Computed values

At the r²SCAN+D4 level, a Ga4AlPAs4(100) slab in Imm2, No. 44 (t_film = 8.0 Å) (remark: doubtful: the k-points may have missed a band edge, or a crossing of bands) shows an E_vac − E_CBM of 3.99 eV.

According to HSE06, a sheet of HfSe2 (hafnium diselenide) has an E_vac − E_CBM of 4.78 eV.

According to WC, an InGa2PAs2(100) slab in Imm2, No. 44 (t_film = 8.1 Å) has an E_vac − E_CBM of 3.98 eV.

At the HSE06 level, a SiSn(001) slab in Pmma, No. 51 (18.3 Å film with H-terminated surfaces) shows an E_vac − E_CBM of 3.82 eV.

At the HSE06 level, a Hg2MgSeTe2(100) slab in I-4m2, No. 119 (t_film = 4.6 Å) shows an E_vac − E_CBM of 3.94 eV.

At the HSE06 level, a sheet of CdCl2-type cadmium bromide (1L) shows an E_vac − E_CBM of 3.52 eV.

According to PBE, a GaAlN2(11-20) slab in P3m1, No. 156 (t_film = 6.3 Å) has an E_vac − E_CBM of 3.54 eV.

At the HSE06 level, Si substituting for B in a sheet of BP (1 in 16) shows an E_vac − E_CBM of 4.40 eV.

At the PBE+D3 level, a sheet of beta-magnesium chloride (2-layer-thick film) shows an E_vac − E_CBM of 2.24 eV.

At the PBEsol level, a thortveitite-type yttrium disilicate(110) slab (t_film = 5.4 Å) shows an E_vac − E_CBM of 2.42 eV.

According to r²SCAN+D4, a BiSb3Se2Te4(010) slab in Cm, No. 8 (t_film = 8.4 Å) has an E_vac − E_CBM of 4.10 eV.

According to PBE+D3, a sheet of GaS in R3m (2 layers) has an E_vac − E_CBM of 3.66 eV.

According to RPBE, a (10-10) film of CdSe (cadmium selenide) (ca. 15 Å thick) has an E_vac − E_CBM of 4.39 eV.

At the SCAN level, a sheet of BiSbTe3 shows an E_vac − E_CBM of 4.50 eV.

According to HSE06, a cuprite-type silver oxide(111) slab (t_film = 11.1 Å) has an E_vac − E_CBM of 4.43 eV.

At the LDA level, a sheet of ZnPbCl6 shows an E_vac − E_CBM of 6.49 eV.

At the optB88-vdW level, a sheet of WMoTe4 in Pmma (2 layers) shows an E_vac − E_CBM of 3.85 eV.

According to BLYP, a MgLiBi(110) slab in F-43m, No. 216 (t_film = 6.9 Å) has an E_vac − E_CBM of 2.75 eV.

According to PBEsol, the (010) surface of iridarsenite (IrAs2) in P21/c (6.1 Å film) has an E_vac − E_CBM of 4.59 eV.

At the LDA level, a NaLiSiH6(110) slab in F-43m, No. 216 (t_film = 5.0 Å) shows an E_vac − E_CBM of 2.86 eV.

At the r²SCAN+D3(BJ) level, an In2GaAlSb4(010) slab in Cm, No. 8 (t_film = 9.1 Å) shows an E_vac − E_CBM of 3.86 eV.

At the WC level, a CdHgZnTe3(010) slab in Imm2, No. 44 (t_film = 4.5 Å) shows an E_vac − E_CBM of 3.25 eV.

According to WC, a sheet of InTe has an E_vac − E_CBM of 4.17 eV.

According to HSE06@PBE, a Li2NbBiO6(11-20) slab in R-3, No. 148 (t_film = 5.2 Å) has an E_vac − E_CBM of 5.32 eV.